Simulation summary

Calculations on the band of the Si-O stretch of OH bonded to Si (mixed with the motion of the slab's own bonds; the higher in wavenumber of 2 such; one mode per cell) at the reacting site after the step O-SiH2I* + H2O → O-SiH2(OH)* + HI (earlier: SiH2I2 binds at O-H and loses I as HI) on hydroxylated α-cristobalite SiO2(101) (single silanols, 4.9 OH/nm²) (1.6 nm² cell) with PBEsol (remark: not checked against measurements; the product may have lower forms; rough, from few k-points) yield an infrared intensity per cell, sum of the two in-plane polarizations of 47 km/mol.